Relaxed structures from a DFT study of these cases:
- bis(ethylcyclopentadienyl)ruthenium adsorbed on a full inhibitor layer of aniline (bound by aniline → aniline*; 1.3 per nm²) on bare Ir(111)
- the reaction Ru(EtCp)2 → Ru(EtCp)* + EtCp* (Ru(EtCp)2 = bis(ethylcyclopentadienyl)ruthenium) at a full inhibitor layer of aniline (bound by aniline → aniline*; 1.3 per nm²) on bare Ir(111)
- bis(ethylcyclopentadienyl)ruthenium adsorbed on a full inhibitor layer of aniline (bound by aniline → aniline*; 1.3 per nm²), less one molecule per cell, on bare Ir(111)
- the reaction Ru(EtCp)2 → Ru(EtCp)* + EtCp* (Ru(EtCp)2 = bis(ethylcyclopentadienyl)ruthenium) at a full inhibitor layer of aniline (bound by aniline → aniline*; 1.3 per nm²), less one molecule per cell, on bare Ir(111)

They can include metastable forms and reference structures, such as a clean host or a free molecule. Learned potentials proposed many of the starting structures, and made any amorphous part.

A slab (C26H32Ir100N2Ru), relaxed in r2SCAN+rVV10 with the first 50 atoms held:
161
Lattice="13.5546 0 0 -6.7773 11.7386 0 0 0 27.5" pbc="T T F"
Ir 0 1.565 6
Ir 2.711 1.565 6
Ir 5.422 1.565 6
Ir 8.133 1.565 6
Ir 10.844 1.565 6
Ir -1.355 3.913 6
Ir 1.356 3.913 6
Ir 4.066 3.913 6
Ir 6.777 3.913 6
Ir 9.488 3.913 6
Ir -2.711 6.261 6
Ir 0 6.261 6
Ir 2.711 6.261 6
Ir 5.422 6.261 6
Ir 8.133 6.261 6
Ir -4.066 8.608 6
Ir -1.355 8.608 6
Ir 1.356 8.608 6
Ir 4.066 8.608 6
Ir 6.777 8.608 6
Ir -5.422 10.956 6
Ir -2.711 10.956 6
Ir 0 10.956 6
Ir 2.711 10.956 6
Ir 5.422 10.956 6
Ir 1.355 0.783 8.213
Ir 4.066 0.783 8.213
Ir 6.777 0.783 8.213
Ir 9.488 0.783 8.213
Ir 12.199 0.783 8.213
Ir 0 3.13 8.213
Ir 2.711 3.13 8.213
Ir 5.422 3.13 8.213
Ir 8.133 3.13 8.213
Ir 10.844 3.13 8.213
Ir -1.356 5.478 8.213
Ir 1.355 5.478 8.213
Ir 4.066 5.478 8.213
Ir 6.777 5.478 8.213
Ir 9.488 5.478 8.213
Ir -2.711 7.826 8.213
Ir 0 7.826 8.213
Ir 2.711 7.826 8.213
Ir 5.422 7.826 8.213
Ir 8.133 7.826 8.213
Ir -4.066 10.174 8.213
Ir -1.355 10.174 8.213
Ir 1.355 10.174 8.213
Ir 4.066 10.174 8.213
Ir 6.777 10.174 8.213
Ir 0 0.017 10.393
Ir 2.712 0.012 10.39
Ir 5.428 0.001 10.427
Ir -1.335 2.349 10.426
Ir 6.76 2.335 10.408
Ir 9.484 2.342 10.391
Ir 1.363 2.361 10.396
Ir 4.064 2.351 10.416
Ir -2.698 4.712 10.42
Ir 0.014 4.702 10.425
Ir 2.715 4.69 10.401
Ir 5.409 4.68 10.41
Ir 8.127 4.687 10.388
Ir -4.052 7.032 10.395
Ir -1.34 7.04 10.396
Ir 1.353 7.046 10.401
Ir 4.065 7.041 10.373
Ir 6.778 7.039 10.374
Ir -2.698 9.384 10.39
Ir 0.005 9.385 10.417
Ir 2.694 9.385 10.409
Ir 5.42 9.393 10.374
Ir 8.129 9.387 10.355
Ir 1.337 11.729 10.406
Ir 4.057 11.737 10.389
Ir 2.76 6.294 12.528
Ir -4.124 8.616 12.531
Ir -5.445 10.901 12.533
Ir -2.748 10.935 12.523
Ir 2.685 1.502 12.637
Ir -0.031 1.551 12.64
Ir 8.121 1.561 12.578
Ir 10.824 1.572 12.567
Ir -1.358 3.908 12.561
Ir 1.369 3.939 12.622
Ir 6.812 3.926 12.557
Ir 9.474 3.896 12.56
Ir -2.737 6.247 12.636
Ir 0.031 6.262 12.622
Ir 5.45 6.292 12.557
Ir 8.12 6.258 12.561
Ir -1.421 8.62 12.633
Ir 4.104 8.618 12.553
Ir 6.774 8.61 12.561
Ir 5.413 10.945 12.56
Ir 2.738 10.986 12.553
Ir 5.399 1.562 12.723
Ir 4.122 3.98 12.719
Ir 1.44 8.626 12.718
Ir -0.013 10.941 12.724
C 1.999 2.071 14.621
C 1.985 3.545 14.647
C -0.004 6.988 14.646
C -1.272 7.737 14.618
C 3.196 1.282 14.718
N 0.676 1.481 14.736
C 4.556 1.892 14.724
C 3.335 4.136 14.744
N -2.436 6.877 14.728
C 1.182 7.861 14.747
C -1.36 9.167 14.715
C -0.151 10.041 14.726
C 4.537 3.366 14.771
C 1.117 9.285 14.776
H 10.006 3.862 14.873
H 0.712 0.494 14.982
H -3.278 7.377 15.005
H 3.108 0.256 15.065
H 5.435 3.85 15.142
H 3.386 5.157 15.11
H 2.093 7.396 15.113
H -2.294 9.602 15.061
H 1.984 9.816 15.154
H 11.864 0.107 15.266
H 9.224 0.443 15.314
H 1.256 3.976 15.34
H -2.284 6.077 15.345
H -0.003 6.137 15.333
H 5.259 1.423 15.417
H 0.055 1.975 15.38
H -0.206 10.881 15.422
H -0.959 3.864 15.543
H 8.052 5.802 15.623
C 10.394 3.912 15.887
C 11.278 0.232 16.168
C 9.86 0.383 16.19
H 7.693 3.454 16.338
C -1.777 3.889 16.252
C 7.705 5.585 16.639
H 6.619 5.702 16.637
Ru 10.759 2.153 17.088
C 9.6 4.01 17.069
C 8.114 4.17 17.055
H 7.448 1.159 17.268
H 8.124 6.333 17.317
C 11.742 0.244 17.519
C 9.431 0.48 17.551
C -1.708 3.957 17.682
H 12.765 0.137 17.845
C 8.009 0.575 18.005
H 7.699 3.925 18.036
H 0.795 11.306 17.987
C 10.506 4.031 18.18
H -0.809 3.965 18.279
C 10.605 0.398 18.371
H 10.223 4.093 19.221
H 10.629 0.442 19.45
C 7.836 1.173 19.395
H 8.307 2.156 19.45
H 6.78 1.28 19.647
H 8.295 0.54 20.157

A slab (C26H32Ir100N2Ru), relaxed in r2SCAN+rVV10 with the first 50 atoms held:
161
Lattice="13.5546 0 0 -6.7773 11.7386 0 0 0 27.5" pbc="T T F"
Ir 0 1.565 6
Ir 2.711 1.565 6
Ir 5.422 1.565 6
Ir 8.133 1.565 6
Ir 10.844 1.565 6
Ir -1.355 3.913 6
Ir 1.356 3.913 6
Ir 4.066 3.913 6
Ir 6.777 3.913 6
Ir 9.488 3.913 6
Ir -2.711 6.261 6
Ir 0 6.261 6
Ir 2.711 6.261 6
Ir 5.422 6.261 6
Ir 8.133 6.261 6
Ir -4.066 8.608 6
Ir -1.355 8.608 6
Ir 1.356 8.608 6
Ir 4.066 8.608 6
Ir 6.777 8.608 6
Ir -5.422 10.956 6
Ir -2.711 10.956 6
Ir 0 10.956 6
Ir 2.711 10.956 6
Ir 5.422 10.956 6
Ir 1.355 0.783 8.213
Ir 4.066 0.783 8.213
Ir 6.777 0.783 8.213
Ir 9.488 0.783 8.213
Ir 12.199 0.783 8.213
Ir 0 3.13 8.213
Ir 2.711 3.13 8.213
Ir 5.422 3.13 8.213
Ir 8.133 3.13 8.213
Ir 10.844 3.13 8.213
Ir -1.356 5.478 8.213
Ir 1.355 5.478 8.213
Ir 4.066 5.478 8.213
Ir 6.777 5.478 8.213
Ir 9.488 5.478 8.213
Ir -2.711 7.826 8.213
Ir 0 7.826 8.213
Ir 2.711 7.826 8.213
Ir 5.422 7.826 8.213
Ir 8.133 7.826 8.213
Ir -4.066 10.174 8.213
Ir -1.355 10.174 8.213
Ir 1.355 10.174 8.213
Ir 4.066 10.174 8.213
Ir 6.777 10.174 8.213
Ir 0 0.016 10.393
Ir 2.711 0.011 10.39
Ir 5.429 0 10.429
Ir -1.336 2.349 10.427
Ir 6.761 2.335 10.41
Ir 9.484 2.343 10.395
Ir 1.363 2.361 10.395
Ir 4.064 2.35 10.417
Ir -2.7 4.712 10.422
Ir 0.014 4.702 10.428
Ir 2.717 4.69 10.402
Ir 5.41 4.679 10.412
Ir 8.127 4.686 10.392
Ir -4.053 7.031 10.397
Ir -1.34 7.041 10.396
Ir 1.353 7.047 10.402
Ir 4.066 7.04 10.374
Ir 6.778 7.038 10.375
Ir -2.697 9.382 10.391
Ir 0.005 9.384 10.418
Ir 2.694 9.385 10.412
Ir 5.42 9.393 10.374
Ir 8.128 9.386 10.353
Ir 1.337 11.729 10.409
Ir 4.057 11.737 10.391
Ir 2.762 6.296 12.529
Ir -4.125 8.616 12.531
Ir -5.445 10.899 12.532
Ir -2.749 10.935 12.521
Ir 2.682 1.501 12.63
Ir -0.032 1.55 12.639
Ir 8.12 1.563 12.581
Ir 10.823 1.573 12.573
Ir -1.363 3.91 12.559
Ir 1.373 3.941 12.618
Ir 6.814 3.927 12.558
Ir 9.476 3.895 12.575
Ir -2.736 6.245 12.641
Ir 0.034 6.264 12.623
Ir 5.451 6.294 12.557
Ir 8.121 6.257 12.564
Ir -1.421 8.621 12.634
Ir 4.106 8.618 12.554
Ir 6.775 8.611 12.562
Ir 5.411 10.947 12.563
Ir 2.737 10.988 12.556
Ir 5.398 1.56 12.72
Ir 4.124 3.983 12.721
Ir 1.443 8.629 12.723
Ir -0.015 10.944 12.729
C 1.99 2.072 14.621
C 1.983 3.545 14.646
C -1.267 7.739 14.619
C 3.181 1.278 14.709
N 0.674 1.474 14.728
C 4.541 1.878 14.715
C 3.336 4.129 14.75
N -2.429 6.878 14.728
C 0.002 6.992 14.65
C -1.361 9.168 14.714
C -0.156 10.045 14.729
C 4.534 3.352 14.772
C 1.185 7.868 14.754
C 1.114 9.293 14.778
H 0.731 0.483 14.954
H -0.977 3.711 14.978
H -3.269 7.38 15.007
H 3.087 0.252 15.058
H 5.436 3.825 15.147
H 3.393 5.147 15.12
H 2.096 7.407 15.123
H -2.296 9.599 15.063
H 9.688 0.575 15.25
H 1.978 9.831 15.157
H 1.25 3.986 15.324
H -2.27 6.082 15.348
H 0.002 6.139 15.335
H 5.235 1.395 15.399
H 0.042 1.935 15.39
H 9.979 4.124 15.373
H -0.218 10.874 15.436
H 5.448 11.601 15.518
H 7.438 1.116 15.767
C -1.44 3.811 15.959
C 10.209 0.494 16.196
C 10.718 4.056 16.165
C 11.583 0.148 16.341
H 8.114 2.643 16.268
C 7.544 1.784 16.626
H 8.706 6.192 16.808
H 6.549 2.125 16.917
Ru 11.25 2.183 17.119
C -0.803 3.779 17.242
H 0.249 3.628 17.435
C 9.663 0.739 17.495
C 10.487 4.194 17.573
C 11.905 0.181 17.731
C 8.244 1.099 17.794
H 8.382 3.987 17.891
C 8.876 6.078 17.882
H 7.695 0.186 18.062
C -1.808 4.008 18.229
C 9.208 4.621 18.219
H -3.861 6.743 18.172
H 6.088 11.695 18.171
C 10.72 0.544 18.443
H 7.971 6.405 18.395
H 8.218 1.738 18.682
H -1.651 4.051 19.297
H 9.295 4.493 19.302
H 10.631 0.653 19.515

A slab (C26H32Ir100N2Ru), relaxed in r2SCAN+rVV10 with the first 50 atoms held:
161
Lattice="13.5546 0 0 -6.7773 11.7386 0 0 0 27.5" pbc="T T F"
Ir 0 1.565 6
Ir 2.711 1.565 6
Ir 5.422 1.565 6
Ir 8.133 1.565 6
Ir 10.844 1.565 6
Ir -1.355 3.913 6
Ir 1.356 3.913 6
Ir 4.066 3.913 6
Ir 6.777 3.913 6
Ir 9.488 3.913 6
Ir -2.711 6.261 6
Ir 0 6.261 6
Ir 2.711 6.261 6
Ir 5.422 6.261 6
Ir 8.133 6.261 6
Ir -4.066 8.608 6
Ir -1.355 8.608 6
Ir 1.356 8.608 6
Ir 4.066 8.608 6
Ir 6.777 8.608 6
Ir -5.422 10.956 6
Ir -2.711 10.956 6
Ir 0 10.956 6
Ir 2.711 10.956 6
Ir 5.422 10.956 6
Ir 1.355 0.783 8.213
Ir 4.066 0.783 8.213
Ir 6.777 0.783 8.213
Ir 9.488 0.783 8.213
Ir 12.199 0.783 8.213
Ir 0 3.13 8.213
Ir 2.711 3.13 8.213
Ir 5.422 3.13 8.213
Ir 8.133 3.13 8.213
Ir 10.844 3.13 8.213
Ir -1.356 5.478 8.213
Ir 1.355 5.478 8.213
Ir 4.066 5.478 8.213
Ir 6.777 5.478 8.213
Ir 9.488 5.478 8.213
Ir -2.711 7.826 8.213
Ir 0 7.826 8.213
Ir 2.711 7.826 8.213
Ir 5.422 7.826 8.213
Ir 8.133 7.826 8.213
Ir -4.066 10.174 8.213
Ir -1.355 10.174 8.213
Ir 1.355 10.174 8.213
Ir 4.066 10.174 8.213
Ir 6.777 10.174 8.213
Ir 2.702 0.006 10.384
Ir 5.424 0.003 10.416
Ir 8.127 0.003 10.422
Ir 10.835 0.007 10.417
Ir 13.543 0.007 10.403
Ir 4.06 2.347 10.405
Ir 6.77 2.346 10.392
Ir 9.496 2.344 10.397
Ir -1.331 2.359 10.406
Ir 1.362 2.359 10.392
Ir -2.701 4.706 10.435
Ir 0.011 4.702 10.42
Ir 2.719 4.697 10.394
Ir 5.412 4.683 10.4
Ir 8.134 4.676 10.399
Ir -4.057 7.032 10.387
Ir -1.34 7.042 10.392
Ir 6.778 7.045 10.378
Ir 1.359 7.054 10.395
Ir 4.069 7.055 10.376
Ir -2.699 9.383 10.384
Ir 0.008 9.386 10.418
Ir 2.709 9.404 10.433
Ir 5.426 9.402 10.416
Ir 8.116 9.384 10.363
Ir 6.801 3.923 12.542
Ir 2.75 6.287 12.521
Ir 5.436 6.252 12.525
Ir -4.114 8.609 12.524
Ir -5.439 10.894 12.522
Ir -2.766 10.929 12.516
Ir 2.68 1.5 12.626
Ir 7.983 1.504 12.631
Ir -0.027 1.568 12.618
Ir 10.924 1.552 12.632
Ir -1.344 3.92 12.56
Ir 9.472 3.918 12.625
Ir 1.376 3.952 12.615
Ir -2.736 6.234 12.632
Ir 8.134 6.233 12.556
Ir 0.031 6.266 12.617
Ir -1.432 8.609 12.64
Ir 4.107 8.603 12.634
Ir 2.702 11.016 12.565
Ir 5.381 1.559 12.711
Ir 4.108 3.973 12.715
Ir 1.419 8.622 12.712
Ir 6.803 8.564 12.667
Ir -0.045 10.924 12.719
Ir 5.4 10.958 12.698
Ru 9.469 1.977 14.534
C 2.002 2.095 14.594
C 1.993 3.568 14.637
C -0.004 6.99 14.639
C -1.273 7.742 14.614
C 4.76 8.925 14.601
C 3.188 1.291 14.7
N 0.673 1.528 14.688
C 4.552 1.888 14.713
C 3.346 4.147 14.74
N -2.437 6.88 14.729
C 1.181 7.865 14.739
C 6.164 8.382 14.736
C -1.363 9.171 14.718
C -0.157 10.046 14.72
C 4.541 3.365 14.762
C 1.112 9.291 14.763
C 4.976 10.405 14.799
H 3.091 0.265 15.046
H 0.672 0.545 14.955
H 6.267 7.333 15.019
H -3.278 7.383 15.001
H 5.445 3.847 15.123
H 3.407 5.168 15.107
H 2.092 7.398 15.101
H -2.295 9.607 15.069
H 1.982 9.829 15.13
H 4.117 11.007 15.085
H -4.611 9.054 15.232
H 0.056 2.066 15.292
H 1.258 3.994 15.329
H 0.002 6.137 15.326
H 4.032 8.477 15.295
H 5.24 1.406 15.412
H -2.272 6.099 15.358
H -0.214 10.889 15.413
H -1.739 4.136 15.454
C 6.907 9.349 15.552
C 6.188 10.508 15.613
H 8.772 4.461 15.898
H 7.006 2.457 16.104
C 9.013 3.434 16.134
C 8.26 9.069 16.103
H 6.46 11.38 16.197
C 8.071 2.374 16.25
C 10.331 2.908 16.369
C -1.956 3.697 16.441
C 8.796 1.172 16.474
H 8.276 8.049 16.511
H 8.374 0.184 16.577
C 10.19 1.504 16.566
H -1.13 3.008 16.653
H -4.761 11.076 16.742
H 10.995 0.814 16.776
C -4.793 10.06 17.143
H -2.834 5.451 17.39
C -1.994 4.767 17.534
H -1.073 5.355 17.55
H -3.782 9.808 17.472
H -5.44 10.072 18.022
H -2.123 4.311 18.517

A slab (C20H25Ir100NRu), relaxed in r2SCAN+rVV10 with the first 50 atoms held:
147
Lattice="13.5546 0 0 -6.7773 11.7386 0 0 0 27.5" pbc="T T F"
Ir 0 1.565 6
Ir 2.711 1.565 6
Ir 5.422 1.565 6
Ir 8.133 1.565 6
Ir 10.844 1.565 6
Ir -1.355 3.913 6
Ir 1.356 3.913 6
Ir 4.066 3.913 6
Ir 6.777 3.913 6
Ir 9.488 3.913 6
Ir -2.711 6.261 6
Ir 0 6.261 6
Ir 2.711 6.261 6
Ir 5.422 6.261 6
Ir 8.133 6.261 6
Ir -4.066 8.608 6
Ir -1.355 8.608 6
Ir 1.356 8.608 6
Ir 4.066 8.608 6
Ir 6.777 8.608 6
Ir -5.422 10.956 6
Ir -2.711 10.956 6
Ir 0 10.956 6
Ir 2.711 10.956 6
Ir 5.422 10.956 6
Ir 1.355 0.783 8.213
Ir 4.066 0.783 8.213
Ir 6.777 0.783 8.213
Ir 9.488 0.783 8.213
Ir 12.199 0.783 8.213
Ir 0 3.13 8.213
Ir 2.711 3.13 8.213
Ir 5.422 3.13 8.213
Ir 8.133 3.13 8.213
Ir 10.844 3.13 8.213
Ir -1.356 5.478 8.213
Ir 1.355 5.478 8.213
Ir 4.066 5.478 8.213
Ir 6.777 5.478 8.213
Ir 9.488 5.478 8.213
Ir -2.711 7.826 8.213
Ir 0 7.826 8.213
Ir 2.711 7.826 8.213
Ir 5.422 7.826 8.213
Ir 8.133 7.826 8.213
Ir -4.066 10.174 8.213
Ir -1.355 10.174 8.213
Ir 1.355 10.174 8.213
Ir 4.066 10.174 8.213
Ir 6.777 10.174 8.213
Ir 0.005 0.007 10.395
Ir 2.716 0.006 10.388
Ir 5.42 0.012 10.393
Ir 8.131 0.005 10.39
Ir 10.845 0.001 10.39
Ir -1.339 2.343 10.421
Ir 6.769 2.345 10.398
Ir 1.366 2.359 10.395
Ir 4.065 2.353 10.41
Ir 9.485 2.366 10.413
Ir 0.014 4.691 10.401
Ir 2.72 4.69 10.399
Ir 5.419 4.686 10.413
Ir 8.143 4.697 10.416
Ir 10.834 4.697 10.425
Ir -1.363 7.037 10.395
Ir 1.356 7.042 10.384
Ir 4.074 7.039 10.38
Ir 6.781 7.042 10.388
Ir 9.487 7.036 10.417
Ir -5.412 9.378 10.383
Ir -2.713 9.386 10.392
Ir -0.008 9.389 10.393
Ir 2.715 9.387 10.38
Ir 5.44 9.382 10.395
Ir -1.328 3.925 12.547
Ir 2.702 6.319 12.547
Ir 5.427 6.283 12.549
Ir -5.438 10.941 12.508
Ir -2.687 10.917 12.536
Ir -0.017 1.543 12.632
Ir 2.702 1.499 12.637
Ir 8.104 1.543 12.561
Ir 10.834 1.525 12.551
Ir 6.804 3.896 12.558
Ir 1.363 3.954 12.625
Ir 8.129 6.235 12.59
Ir -0.004 6.265 12.559
Ir -1.346 8.596 12.566
Ir 1.354 8.621 12.564
Ir 4.065 8.614 12.561
Ir 6.797 8.575 12.649
Ir 2.709 10.931 12.553
Ir 5.415 10.933 12.555
Ir 0.003 10.956 12.564
Ir 5.403 1.55 12.738
Ir 4.122 3.985 12.708
Ir -2.707 6.259 12.65
Ir -4.05 8.626 12.661
Ir 9.515 3.855 12.871
H 10.946 1.424 14.584
C 2.009 2.09 14.614
C 1.99 3.563 14.638
C 3.203 1.3 14.719
N 0.679 1.514 14.732
C 4.561 1.914 14.727
C 3.335 4.158 14.736
C 7.439 8.619 14.665
C -4.608 8.852 14.681
C 4.536 3.389 14.767
Ru 9.244 5.829 14.861
H 5.547 6.362 14.928
H 0.692 0.539 15.019
H 8.383 0.992 15.024
C 9.9 3.355 14.957
H -1.671 4.492 15.044
H 6.856 9.474 15.039
H -4.319 9.873 14.953
H 3.122 0.278 15.081
H 5.432 3.88 15.134
H 3.377 5.183 15.092
H 0.081 2.059 15.349
H 1.253 3.998 15.32
H 5.261 1.446 15.422
C 10.317 1.925 15.364
C 10.865 4.418 15.412
H 4.674 8.609 15.406
H 7.711 3.372 15.552
C 7.225 7.465 15.558
C -4.048 7.868 15.649
C 8.682 3.832 15.676
C 9.188 0.996 15.77
C 5.898 6.873 15.852
H 2.767 11.705 15.851
H -3.082 8.04 16.107
H 11.016 2.029 16.208
C 4.841 7.911 16.232
C 8.396 7.263 16.315
H 3.887 7.423 16.441
C 10.412 5.034 16.599
H 5.991 6.102 16.624
H 8.761 1.297 16.731
C 9.049 4.654 16.762
H 5.14 8.48 17.116
H -2.585 5.71 17.231
H 8.393 6.873 17.32
H 8.394 4.942 17.569

A slab (C20H25Ir100NRu), relaxed in r2SCAN+rVV10 with the first 50 atoms held:
147
Lattice="13.5546 0 0 -6.7773 11.7386 0 0 0 27.5" pbc="T T F"
Ir 0 1.565 6
Ir 2.711 1.565 6
Ir 5.422 1.565 6
Ir 8.133 1.565 6
Ir 10.844 1.565 6
Ir -1.355 3.913 6
Ir 1.356 3.913 6
Ir 4.066 3.913 6
Ir 6.777 3.913 6
Ir 9.488 3.913 6
Ir -2.711 6.261 6
Ir 0 6.261 6
Ir 2.711 6.261 6
Ir 5.422 6.261 6
Ir 8.133 6.261 6
Ir -4.066 8.608 6
Ir -1.355 8.608 6
Ir 1.356 8.608 6
Ir 4.066 8.608 6
Ir 6.777 8.608 6
Ir -5.422 10.956 6
Ir -2.711 10.956 6
Ir 0 10.956 6
Ir 2.711 10.956 6
Ir 5.422 10.956 6
Ir 1.355 0.783 8.213
Ir 4.066 0.783 8.213
Ir 6.777 0.783 8.213
Ir 9.488 0.783 8.213
Ir 12.199 0.783 8.213
Ir 0 3.13 8.213
Ir 2.711 3.13 8.213
Ir 5.422 3.13 8.213
Ir 8.133 3.13 8.213
Ir 10.844 3.13 8.213
Ir -1.356 5.478 8.213
Ir 1.355 5.478 8.213
Ir 4.066 5.478 8.213
Ir 6.777 5.478 8.213
Ir 9.488 5.478 8.213
Ir -2.711 7.826 8.213
Ir 0 7.826 8.213
Ir 2.711 7.826 8.213
Ir 5.422 7.826 8.213
Ir 8.133 7.826 8.213
Ir -4.066 10.174 8.213
Ir -1.355 10.174 8.213
Ir 1.355 10.174 8.213
Ir 4.066 10.174 8.213
Ir 6.777 10.174 8.213
Ir 0.006 0.007 10.396
Ir 2.716 0.005 10.389
Ir 5.42 0.011 10.393
Ir 8.132 0.003 10.388
Ir 10.845 -0.001 10.39
Ir -1.341 2.342 10.424
Ir 6.769 2.345 10.395
Ir 1.366 2.358 10.395
Ir 4.065 2.353 10.411
Ir 9.483 2.367 10.416
Ir 0.013 4.69 10.402
Ir 2.72 4.69 10.4
Ir 5.418 4.686 10.413
Ir 8.142 4.697 10.415
Ir 10.835 4.696 10.427
Ir -1.363 7.037 10.396
Ir 1.356 7.041 10.386
Ir 4.074 7.039 10.381
Ir 6.781 7.043 10.387
Ir 9.486 7.036 10.416
Ir -5.413 9.378 10.383
Ir -2.711 9.387 10.391
Ir -0.007 9.389 10.394
Ir 2.715 9.386 10.381
Ir 5.439 9.382 10.394
Ir 10.839 1.524 12.548
Ir -1.326 3.927 12.55
Ir 2.702 6.318 12.547
Ir 5.425 6.284 12.548
Ir -5.439 10.939 12.51
Ir -2.685 10.917 12.535
Ir -0.015 1.543 12.634
Ir 2.702 1.497 12.638
Ir 8.102 1.537 12.558
Ir 6.804 3.893 12.556
Ir 1.363 3.953 12.626
Ir 8.127 6.234 12.583
Ir -0.004 6.265 12.56
Ir -4.046 8.628 12.649
Ir -1.346 8.595 12.565
Ir 1.356 8.62 12.563
Ir 4.068 8.614 12.563
Ir 2.706 10.932 12.554
Ir 5.418 10.928 12.555
Ir 0.006 10.957 12.567
Ir 5.404 1.55 12.738
Ir 4.122 3.984 12.71
Ir -2.71 6.259 12.655
Ir 6.8 8.572 12.658
Ir 9.514 3.862 12.859
H 11.027 1.512 14.568
C 2.01 2.086 14.614
C 1.99 3.559 14.639
C 3.204 1.297 14.719
N 0.68 1.509 14.734
C 4.562 1.911 14.727
C 3.335 4.156 14.737
C 7.47 8.562 14.66
C -4.585 8.843 14.667
C 4.535 3.386 14.767
C 9.861 3.336 14.947
Ru 9.213 5.832 14.862
H 5.615 6.269 14.921
H -4.328 9.873 14.939
H 0.695 0.533 15.018
H 9.339 1.247 15.049
H 3.124 0.275 15.081
H 5.431 3.877 15.136
H -1.695 4.435 15.11
H 3.376 5.181 15.095
H 6.877 9.383 15.09
C 10.21 1.876 15.249
H 1.252 3.994 15.321
H 5.263 1.442 15.419
H 0.086 2.051 15.358
H 7.673 3.303 15.505
C 10.834 4.36 15.456
C 7.318 7.36 15.526
H 4.752 8.493 15.493
C -3.993 7.878 15.634
C 8.632 3.783 15.654
C 5.998 6.753 15.845
H -3.009 8.045 16.056
C 8.48 7.263 16.331
C 4.957 7.779 16.295
H 4.015 7.284 16.538
C 10.34 4.992 16.609
H 6.116 5.959 16.59
C 10.719 1.629 16.668
C 8.963 4.622 16.732
H 10.928 0.566 16.805
H 11.631 2.193 16.88
H 5.294 8.33 17.178
H -2.675 5.67 17.255
H 8.5 6.9 17.347
H 9.973 1.926 17.409
H 8.287 4.918 17.518

A slab (C20H25Ir100NRu), relaxed in r2SCAN+rVV10 with the first 50 atoms held:
147
Lattice="13.5546 0 0 -6.7773 11.7386 0 0 0 27.5" pbc="T T F"
Ir 0 1.565 6
Ir 2.711 1.565 6
Ir 5.422 1.565 6
Ir 8.133 1.565 6
Ir 10.844 1.565 6
Ir -1.355 3.913 6
Ir 1.356 3.913 6
Ir 4.066 3.913 6
Ir 6.777 3.913 6
Ir 9.488 3.913 6
Ir -2.711 6.261 6
Ir 0 6.261 6
Ir 2.711 6.261 6
Ir 5.422 6.261 6
Ir 8.133 6.261 6
Ir -4.066 8.608 6
Ir -1.355 8.608 6
Ir 1.356 8.608 6
Ir 4.066 8.608 6
Ir 6.777 8.608 6
Ir -5.422 10.956 6
Ir -2.711 10.956 6
Ir 0 10.956 6
Ir 2.711 10.956 6
Ir 5.422 10.956 6
Ir 1.355 0.783 8.213
Ir 4.066 0.783 8.213
Ir 6.777 0.783 8.213
Ir 9.488 0.783 8.213
Ir 12.199 0.783 8.213
Ir 0 3.13 8.213
Ir 2.711 3.13 8.213
Ir 5.422 3.13 8.213
Ir 8.133 3.13 8.213
Ir 10.844 3.13 8.213
Ir -1.356 5.478 8.213
Ir 1.355 5.478 8.213
Ir 4.066 5.478 8.213
Ir 6.777 5.478 8.213
Ir 9.488 5.478 8.213
Ir -2.711 7.826 8.213
Ir 0 7.826 8.213
Ir 2.711 7.826 8.213
Ir 5.422 7.826 8.213
Ir 8.133 7.826 8.213
Ir -4.066 10.174 8.213
Ir -1.355 10.174 8.213
Ir 1.355 10.174 8.213
Ir 4.066 10.174 8.213
Ir 6.777 10.174 8.213
Ir 0.009 0.007 10.422
Ir 2.722 0.012 10.379
Ir 5.415 0.015 10.403
Ir 8.134 0.006 10.389
Ir 10.856 0.003 10.405
Ir -1.337 2.347 10.444
Ir 6.768 2.343 10.395
Ir 1.36 2.361 10.399
Ir 4.061 2.352 10.413
Ir 9.491 2.363 10.421
Ir -2.703 4.692 10.411
Ir 0.003 4.686 10.425
Ir 2.717 4.688 10.398
Ir 5.414 4.683 10.401
Ir 8.147 4.68 10.401
Ir -4.048 7.036 10.409
Ir -1.367 7.033 10.404
Ir 1.347 7.037 10.388
Ir 4.067 7.038 10.371
Ir 6.799 7.024 10.368
Ir -5.416 9.389 10.376
Ir -2.715 9.385 10.394
Ir -0.006 9.393 10.386
Ir 2.713 9.393 10.381
Ir 5.432 9.391 10.391
Ir 6.791 3.907 12.544
Ir 0.038 6.297 12.547
Ir 2.704 6.32 12.541
Ir 5.437 6.289 12.546
Ir 8.1 6.269 12.529
Ir -2.7 10.916 12.539
Ir 2.7 1.5 12.619
Ir 8.102 1.542 12.565
Ir 10.824 1.512 12.555
Ir -0.013 1.552 12.633
Ir -1.352 3.912 12.63
Ir 1.384 3.957 12.614
Ir 6.708 8.549 12.583
Ir -4.09 8.632 12.602
Ir -1.36 8.629 12.562
Ir 1.341 8.628 12.566
Ir 4.045 8.61 12.557
Ir -5.42 10.947 12.57
Ir 2.707 10.94 12.563
Ir 5.431 10.924 12.633
Ir 0.008 10.961 12.57
Ir 5.398 1.558 12.726
Ir 4.118 3.991 12.707
Ir -2.71 6.292 12.738
Ir 9.474 3.874 12.804
C 2.003 2.105 14.613
C 1.999 3.577 14.638
Ru 7.385 9.792 14.616
C 3.191 1.306 14.71
N 0.672 1.539 14.708
C 4.551 1.911 14.721
C -1.837 4.223 14.666
C 3.348 4.165 14.74
C -2.018 5.705 14.725
C 4.542 3.385 14.767
C 10.334 3.647 14.819
C 9.391 4.73 14.808
C -3.416 6.012 14.77
H 3.095 0.276 15.039
H 0.672 0.538 14.952
H 8.165 1.799 15.016
H 10.695 1.548 15.059
H 5.446 3.862 15.132
H 3.4 5.189 15.097
H -1.243 6.361 15.103
H 8.401 4.67 15.245
H -3.833 6.927 15.17
H 4.42 8.264 15.157
H 0.068 2.078 15.324
H -1.083 3.817 15.346
H 1.259 4.018 15.312
H 5.254 1.432 15.405
H 3.835 10.711 15.4
C 10.179 2.364 15.595
C 8.761 1.938 15.929
H 7.076 7.227 15.967
H 2.582 9.646 16.012
C 4.567 8.8 16.107
C 7.127 8.282 16.196
C 6.01 9.172 16.239
C 3.607 9.979 16.181
H 8.762 0.986 16.462
H 10.742 2.505 16.532
H -4.227 8.654 16.473
C 8.318 9.035 16.452
C 6.537 10.484 16.518
H 8.255 2.681 16.55
H 5.936 11.374 16.634
C -5.606 10.389 16.692
H 4.329 8.077 16.898
H -4.93 11.196 16.935
H 3.654 10.474 17.155
